An N atom (in C2H6N; bonded to 2 C, and to Si of the surface) of the adsorbed product of the step SiMe3(NMe2) → SiMe3* + NMe2* on pristine (0001) facet of β-phase Si3N4 (coverage 0.67 per nm²) was studied in PBEsol ΔSCF on r²SCAN+rVV10 geometries (remark: its lab check passed, but had no case like this; the surface is metastable, as it has a lower form; the product may have lower forms), where its binding energy Eb of the nitrogen 1s level with respect to the vacuum level of the surface without adsorbates (calibrated to one measured line) equals 403.95 eV and its nitrogen 1s core-electron binding energy shift (ΔCEBE) from the same level in the substrate equals 1.14 eV.